[HSE06 + spin-orbit coupling] InxGa1−xAs (x = 0.6875)/In0.8125Al0.1875As0.1875P0.8125 interface, pseudomorphic on InP(001): electron barrier from the first layer into the second = 0.575 eV, hole barrier from the first layer into the second = 0.467 eV, calculated first layer's gap = 0.477 eV, calculated second layer's gap = 1.52 eV
[HSE06 + spin-orbit coupling] MgSe/ZnTe interface, pseudomorphic on ZnSe0.25Te0.75(001): electron barrier from the first layer into the second = 0.367 eV, hole barrier from the first layer into the second = -1.84 eV, calculated first layer's gap = 3.49 eV, calculated second layer's gap = 2.01 eV
[HSE06 + spin-orbit coupling] Ge/ZnS0.3125Se0.625Te0.0625 on GaAs(110) (remark: this method failed a lab check: barrier for electrons): electron barrier from the first layer into the second = 0.0310 eV
[a dielectric-dependent hybrid + spin-orbit coupling] β-Ga2O3/β-Al0.75In0.5Ga0.75O3 on β-Al0.75In0.5Ga0.75O3(010): electron barrier from the first layer into the second = 0.0648 eV, calculated first layer's gap = 4.87 eV, calculated second layer's gap = 4.95 eV
[a dielectric-dependent hybrid + spin-orbit coupling] β-Ga2O3/β-(InxGa1−x)2O3 (x = 0.25) interface, pseudomorphic on β-In0.25Ga1.75O3(−201): electron barrier from the first layer into the second = -0.0403 eV, calculated first layer's gap = 4.80 eV, calculated second layer's gap = 4.54 eV
[a dielectric-dependent hybrid + spin-orbit coupling] β-Al0.25In0.25Ga1.5O3/β-AlGaO3 interface, pseudomorphic on β-Ga2O3(−201): electron barrier from the first layer into the second = 0.700 eV, calculated first layer's gap = 5.05 eV, calculated second layer's gap = 6.05 eV
[HSE06 + spin-orbit coupling] Al0.125Ga0.875As/GaAs0.9375P0.0625 on GaAs(001): electron barrier from the first layer into the second = -0.0352 eV, hole barrier from the first layer into the second = -0.0495 eV, calculated first layer's gap = 1.44 eV, calculated second layer's gap = 1.35 eV
[HSE06 + spin-orbit coupling] Si1−xGex (x = 0.65625)/Si0.71875Ge0.15625Sn0.125 interface, pseudomorphic on Ge(001): electron barrier from the first layer into the second = -0.174 eV, hole barrier from the first layer into the second = 0.140 eV, calculated first layer's gap = 0.737 eV, calculated second layer's gap = 0.703 eV